Calculated properties

At the DFT-r2SCAN level, an O atom (bonded to 2 In and 2 Zn; 3.61 Å from the defect) at interstitial H (charge -1; as a hydroxyl; nearest metals Zn at 2.4 Å, Zn at 2.4 Å, Zn at 2.5 Å, Zn at 2.8 Å and In at 2.9 Å) in amorphous In-Ga-Zn oxide (In:Ga:Zn = 1:1:2) (remark: not checked against measurements; a learned potential made the glass; it may ionize in a larger cell; metals trap two of the electrons, and in HSE06 such forms are almost never as stable as charge +1; includes a lasting rearrangement of the glass; without the cell's charged background, about 0.2 eV higher per unit of positive charge; with the core hole its sign may differ) shows an initial-state O 1s binding-energy shift (relative to its element's mean in the defect-free film) of 0.05 eV and an initial-state O 1s binding-energy shift (relative to the same atom without the defect) of 0.14 eV.

At the DFT-r2SCAN level, the Be_Ga defect in monoclinic gallium oxide (tetrahedrally coordinated Ga site, charge state +1) shows an on-site force constant of Be (softest direction) of 7.4 eV/Å², an on-site force constant of Be (intermediate direction) of 19.4 eV/Å² and an on-site force constant of Be (stiffest direction) of 20.0 eV/Å².

According to optB86b-vdW on r2SCAN geometries, Mn on Mo's site in MoSi2 (I4/mmm) (rich limits set by the pure elements or spontaneous vacancies, ignoring other compounds) (remark: not checked against measurements; may not be converged with the cell's size) has a solution energy (Mo-rich, Mn from bulk Mn) of 0.84 eV and a solution energy (Si-rich, Mn from bulk Mn) of -0.53 eV.

At the DFT-HSE06 level, Ga on Al's site next to interstitial H in wurtzite AlN (P63mc) (charge 0, spin 1/2, about Cs symmetry, nucleus: Ga with 4 N at 1.94 to 1.95 Å, part of the defect, 2.46 Å from the atom with the most spin) (remark: this charge is never the stable one; the isotropic part lacks core polarization) shows an isotropic ⁶⁹Ga hyperfine coupling a of 18.4 MHz and an axial ⁶⁹Ga hyperfine coupling b (A∥ = a + 2b) of 1.35 MHz.

At the rev-vdW-DF2 level, an ordered monolayer of the amine C18H39N (R-NH2 → RNH2*, R = octadecyl) on (0001) face of bare ruthenium (surface density 3.97 molecules per nm², 1 in each cell) (remark: this kind of calculation missed its lab check; such changes were mostly too negative) shows a change in work function on coating of -2.77 eV.

According to r2SCAN+rVV10//rev-vdW-DF2, SiH₃Cl(ads) → SiH₃(ads) + Cl(ads) over Cp-precovered (1.9 per nm²) Ni/Si-terminated NiSi(111) (A = 1.54 nm²) (remark: not checked against measurements; an adsorbed state may be short-lived) has a reaction energy (each species adsorbed separately) of -1.40 eV.

At the r2SCAN+rVV10 level, a bilayer of H-MoSTe (S-Mo-Te from the bottom) on H-MoSTe (Te-Mo-S from the bottom) sliding from AbA BcB to AbA CaC stacking (sites labeled bottom to top, uppercase for anions and lowercase for cations) (remark: not checked against measurements) shows a lattice constant (fixed at the lone layer's) of 3.350 Å, a magnitude of the electrostatic potential step across a lone H-MoSTe layer on this lattice of 1.521 V, a change in the electrostatic potential step (vacuum above minus below) of 160.7 mV, a switchable 2D polarization (half the magnitude of the change in the vertical dipole per area) of 0.712 pC/m, an interlayer binding energy of 22.26 meV/Å² and a sliding barrier of 17.85 meV per unit cell.

According to r2SCAN+rVV10, the reaction Si2H6(g) → Si2H5* + H* (dissociative adsorption; Si2H5 goes to the Ge atom and H to the Si atom) at the two atoms of one dimer (bare Si and bare Ge) on clean Si₀.₅Ge₀.₅(001)-(2×1) strained to Si (−2.0%) (surface supercell of 2.36 nm²) (remark: one random arrangement of the alloy) has a length of the new Si-Ge bond in the product of 2.38 Å and a length of the new H-Si bond in the product of 1.49 Å.

At the PBEsol ΔSCF on r2SCAN geometries level, an O atom (bonded to 2 Al at 1.74 to 1.75 Å and 1 Pt at 2.07 Å; 1.9 Å into the amorphous Al2O3 from the electrode's outer plane) in a stack of Pt(111)/amorphous Al₂O₃/Pt(111) stack (remark: atoms' shifts narrowly missed their lab check; one small model of the interface; the shift's zero is unsure by a few tenths of an eV) shows a core-level O 1s binding-energy shift (relative to the mean line 3 to 5.5 Å from the metal in the amorphous Al2O3) of -0.88 eV, an initial-state part of the O 1s shift (relative to the mean line 3 to 5.5 Å from the metal in the amorphous Al2O3) of 0.28 eV and a final-state (screening) part of the O 1s shift (relative to the mean line 3 to 5.5 Å from the metal in the amorphous Al2O3) of -1.16 eV.

At the r2SCAN-D4/SMD//B3LYP-D4 level, aqueous-phase rupture of the Si–Ge linkage in SiH(OH)₂-GeH₃, a cluster mimicking SiGe, by HF₂⁻ in the presence of NH₄⁺ (3 additional explicit water molecules, 1 M preassociated etchant, associative pathway) (remark: this method missed its lab check) shows a Gibbs energy of the reactant complex relative to the separated reactants (25 °C) of 14.1 kJ/mol, a Gibbs energy of the first transition state relative to the separated reactants (Si-F forms, 25 °C) of 46.0 kJ/mol, a Gibbs energy of the first intermediate relative to the separated reactants (adduct, 25 °C) of 27.6 kJ/mol, a Gibbs energy of the second transition state relative to the separated reactants (Si-Ge breaks, 25 °C) of 38.2 kJ/mol, a Gibbs energy of the second intermediate relative to the separated reactants (with the bond broken and a new group on the center, 25 °C) of 8.9 kJ/mol and a Gibbs energy of the product complex relative to the separated reactants (25 °C) of -98.8 kJ/mol.

At the DD-PBE0 on HSE06 geometries level, the (Ga_Zr–V_O) defect complex in m-zirconia (charge -2, spin 1/2, on the O site with 3 Zr at a mean 2.09 Å, about C1 symmetry, nucleus: Zr with 6 O at 2.11 to 2.26 Å, with the most spin) (remark: hardly checked against measurements for such a metal; the orbital term is left out, and may be large; the isotropic part lacks core polarization) shows an axial ⁹¹Zr hyperfine coupling b (A∥ = a + 2b) of 12.4 MHz.

According to HSE06 on r2SCAN+rVV10 geometries, a parallel MgBr₂ homobilayer with the stacking sequence AbC BcA (sites labeled bottom to top, uppercase for anions and lowercase for cations) (remark: not checked against measurements) has a valence band maximum relative to the vacuum above (at Γ) of -8.159 eV, a share of the valence band maximum on layer 1 from the bottom of 50 %, a share of the valence band maximum on layer 2 from the bottom of 50 %, a conduction band minimum relative to the vacuum above (at Γ) of -2.243 eV, a share of the conduction band minimum on layer 1 from the bottom of 50 % and a share of the conduction band minimum on layer 2 from the bottom of 50 %.